Simulation summary

Compound, Theory, Remark, "Mean phonon relaxation rate 1/τ (T = 300 K, f = 1.5 THz) [ns⁻¹]", "Mean phonon relaxation rate 1/τ (T = 300 K, f = 3 THz) [ns⁻¹]"
m-ZrO2, HSE06 (partly with r2SCAN force constants) + 3- and 4-phonon and isotope scattering, not checked against measurements; the host's anharmonic force constants fit less well than usual, 54, 170